We ran PBEsol ΔSCF on r2SCAN+rVV10 geometries on a surface O atom (bonded to Si, and to Zr of the adsorbate; accepting an H bond from O; 0.3 Å above the adsorbate-free surface's top heavy atom) beside reacted Zr(NMe2)4 (turned into C8H25N4Zr (with H from the slab, on O)) on α-quartz SiO2(0001) with 9.7 geminal silanols per nm² (coverage 0.70 per nm²) (remark: its lab check passed, but had no case like this; other products may be lower) and found that its O 1s XPS binding energy referred to the vacuum level of the surface before adsorption and calibrated to a single measured peak is 536.06 eV and its O 1s core-level shift with respect to the substrate line is -1.92 eV.
When a surface O atom (bonded to 2 Al, and to Ru of the adsorbate; accepting an H bond from O; 0.1 Å below the adsorbate-free surface's top heavy atom) beside the adsorbed product of the step O-H* + Ru(EtCp)2 → O-Ru(EtCp)* + EtCpH on hydroxylated α-Al₂O₃(0001) termination with 15.3 μ-OH/nm² (adsorption density 0.73 nm⁻²) is calculated with r2SCAN ΔSCF on r2SCAN+rVV10 geometries (remark: its lab check passed, but had no case like this; the product may have lower forms), the O 1s XPS binding energy referred to the vacuum level of the surface before adsorption and calibrated to a single measured peak is 532.90 eV, the O 1s core-level shift with respect to the substrate line is -1.34 eV, the initial-state contribution to the substrate-referenced oxygen 1s binding-energy shift is -1.04 eV and the final-state (screening) contribution to the O 1s binding energy shift from the substrate line is -0.30 eV.
We ran HSE06 ΔSCF on r2SCAN+rVV10 geometries on an O atom (bonded to C and Si, and to Hf of the surface) of intact adsorbed (3-aminopropyl)triethoxysilane on hydroxylated (-111) face of monoclinic-phase HfO₂ bearing 2.3 terminal and 2.3 bridging OH groups per square nanometer (adsorption density 0.76 nm⁻²) (remark: its lab check passed, but had no case like this; partly dissociated, with a bond stretched by over 18%; a bond of the surface opens) and found that its O 1s XPS binding energy referred to the vacuum level of the surface before adsorption and calibrated to a single measured peak is 536.32 eV and its O 1s core-level shift with respect to the substrate line is 1.12 eV.